{"formula": "monoclinic AgGeSb2", "sg": "#6", "xc": "r2SCAN+rVV10", "density ρ [g/cm3]": 6.86, "E_hull (compound itself excluded from the hull) [meV per atom]": 57, "atomization energy per atom [eV/atom]": 3.15, "electronic DOS g(E_F) [per eV per atom]": 0.16}
{"formula": "tetragonal Ru2SrSb2", "sg": "#139", "xc": "the learned potential PET-MAD, at its own relaxed structure and not DFT's", "MLIP-relaxed volume [Å^3/atom]": 22.77, "MLFF-predicted E_form after MLFF relaxation [eV/atom]": -0.496, "ΔE_MLIP vs. competing phases (all phases MLIP-relaxed) [meV per atom]": 59}
{"formula": "V3Zn3C", "sg": "Fd-3m", "case": "(100) surface", "xc": "PBEsol", "γ_surf [J m-2]": 2.62}
{"formula": "(310) cubic Sn3PbTe4 surface", "sg": "#221", "xc": "r2SCAN+rVV10", "γ_surf [J m-2]": 0.37}